First-principles data

indium gallium oxide (amorphous, 2 In per 1 Ga), In atom (bonded to 5 O; 3.88 Å from the defect) at an O vacancy holding one H (charge +1; as H on metal; the missing O was bonded to 1 In and 2 Ga; nearest metals Ga at 1.9 Å, Ga at 2.5 Å, In at 2.6 Å, In at 2.9 Å and Ga at 3.6 Å) by r2SCAN meta-GGA (remark: not checked against measurements; a learned potential made the glass; without the cell's charged background, about 0.2 eV higher per unit of positive charge; with the core hole its sign may differ) => initial-state In 1s binding-energy shift (relative to its element's mean in the defect-free film) 0.06 eV, initial-state In 1s binding-energy shift (relative to the same atom without the defect) -0.11 eV
amorphous In-Ga-Zn oxide (In:Ga:Zn = 3:1:1), In atom (with a share of the trapped electrons; neighbours O at 2.21, 2.23, 2.29 and 2.42 Å; nearest metal In at 3.22 Å; 1.77 Å from the defect) at an O vacancy (charge 0; the missing O was bonded to 4 In; nearest metals In at 1.8 Å, In at 2.1 Å, In at 2.4 Å, In at 2.6 Å and In at 3.8 Å) by r2SCAN meta-GGA (remark: not checked against measurements; a learned potential made the glass; with the core hole its sign may differ) => initial-state In 1s binding-energy shift (relative to its element's mean in the defect-free film) 0.63 eV, initial-state In 1s binding-energy shift (relative to the same atom without the defect) 0.18 eV